Computed values

r2SCAN+D3(BJ) run on ordered Zr0.5Ti0.5SeTe (space group P3m1), neutral Zr vacancy, 24-atom cell, from the pure elements finished: defect formation enthalpy ΔHf = 5.37 eV
MACE-MPA-0 (machine-learned potential) run on Ba3CaAu (space group Pm-3m), neutral Ca vacancy, 35-atom cell, from the pure elements finished: defect formation enthalpy ΔHf = 0.36 eV
mBEEF run on BaSn2O3 (space group C2), neutral native Sn interstitial, 36-atom cell, from the pure elements (remark: doubtful: it includes the strain energy of another functional's geometry) finished: defect formation enthalpy ΔHf = 3.14 eV
PET-OMat-S (machine-learned potential) run on Mg5Y6Bi (space group Immm), neutral Mg vacancy (site 2 of 3), 24-atom cell, from the pure elements finished: defect formation enthalpy ΔHf = 1.52 eV
MACE-MPA-0 (machine-learned potential) run on ScPd14Ag (space group P4/mmm), neutral Pd vacancy (site 5 of 5), 32-atom cell, from the pure elements finished: defect formation enthalpy ΔHf = 1.29 eV
PET-OMat-S (machine-learned potential) run on SrIrRh2Ga4 (space group R-3m), neutral Ir vacancy, 32-atom cell, from the pure elements finished: defect formation enthalpy ΔHf = 0.59 eV
rev-vdW-DF2 run on ordered W1.5Mo1.5Al (space group R32), neutral Al on the Mo site, 32-atom cell, from the pure elements (remark: doubtful: it includes the strain energy of another functional's geometry) finished: defect formation enthalpy ΔHf = 1.04 eV
r²SCAN run on RbAsO2 (space group Pbcm), neutral Li interstitial defect, 32-atom cell, from the pure elements finished: defect formation enthalpy ΔHf = 1.07 eV
GGA-PBEsol run on CaPd2GaGe (space group P4/nmm), neutral Ga interstitial, 30-atom cell, from the pure elements finished: defect formation enthalpy ΔHf = 1.50 eV
r2SCAN+SOC run on In4N3P (space group P3m1), neutral N vacancy (site 3 of 3), 32-atom cell, from the pure elements finished: defect formation enthalpy ΔHf = 1.80 eV
mBEEF run on ordered Sn0.5Ge0.5S0.25Se1.75 (space group P3m1), neutral Ge on the Se site (site 1 of 7), 36-atom cell, from the pure elements (remark: doubtful: it includes the strain energy of another functional's geometry) finished: defect formation enthalpy ΔHf = 0.83 eV
r2SCAN+rVV10 run on CuSnBiSe3 (space group P21/m), neutral Bi vacancy, 24-atom cell, from the pure elements finished: defect formation enthalpy ΔHf = 1.12 eV
r2SCAN+SOC run on Al3B2As5 (space group R3m), neutral B vacancy (site 1 of 2), 70-atom cell, from the pure elements (remark: doubtful: it includes the strain energy of another functional's geometry) finished: defect formation enthalpy ΔHf = 1.16 eV
r²SCAN run on ZnMnSiO5 (space group P-1), neutral Si vacancy, 32-atom cell, from the pure elements (remark: not the ground state; doubtful) finished: defect formation enthalpy ΔHf = 13.33 eV
GGA-PBEsol run on U2Rh2In (space group P4/mbm), neutral In vacancy, 30-atom cell, from the pure elements finished: defect formation enthalpy ΔHf = 2.61 eV
PET-OMAD-S (machine-learned potential) run on Sn3Ge2Si7 (space group Cm), neutral Si vacancy (site 3 of 7), 36-atom cell, from the pure elements finished: defect formation enthalpy ΔHf = 0.14 eV